First-principles data

DFT (LDA) gives a single SnSe sheet adopting the SnS crystal structure (at -2% strain along the zigzag axis with the other axis held, in a form with no polar shift, on the polar form's lattice) (remark: not checked against measurements; it has no polar well) an energy relative to the polar form of 0.00 meV per 4-atom cell.